Calculated properties

Calculations on CaIr3 [P-3m1] with DFT-r2SCAN (remark: the magnetic order is undecided) yield a magnetic moment of 0.00 μB per atom.
Calculations on Ba2HfNbTe6 [Cm] with DFT-r2SCAN yield a V/N of 35.0 Å3/atom.
With DFT-r2SCAN, we obtain for SrZnGa2S5 [P1] a magnetic moment of 0.00 μB per atom.
With r2SCAN+U, we obtain for Cu2Th2O7 [Fd-3m] a maximum atomic magnetic moment μ_max of 0.88 μB, a magnetization of 0.00 T, a magnitude of the spin polarization at the Fermi level of 0.00 % and a FM stabilisation energy against the most favourable competing order of -82 meV per magnetic atom.
With DFT-r2SCAN, we obtain for Sr3In2N4 [I41/acd] (no spin) a V/N of 18.1 Å3/atom.
Calculations on MgSbTe [Pm] with r2SCAN+rVV10 yield an E_form of -0.66 eV atom⁻¹.
With DFT-r2SCAN, we obtain for InTi3N5 [Cm] a V/N of 12.7 Å3/atom.
Calculations on MgTa2O5 [P2/c] with DFT-r2SCAN yield a V/N of 11.2 Å3/atom.